Computed values

Au3Ag2 [P4/m, tetragonal] by PET-OMAD-S (machine-learned potential) -> shear modulus (Hill average) 33.28 GPa, Young's modulus (Hill average) 92.36 GPa, elastic constant C11 177.8 GPa, elastic constant C12 116.0 GPa, elastic constant C13 118.0 GPa, elastic constant C33 170.3 GPa